First-principles data

PBEsol+D3 gives InBi₂SbTe₃Se₃ (Cm, #8) (remark: doubtful: it includes the strain energy of another functional's geometry) a formation energy referenced to the Cm phases of Bi₂InSbTe₆ and Bi₂InSbSe₆ of 9.429 meV/atom.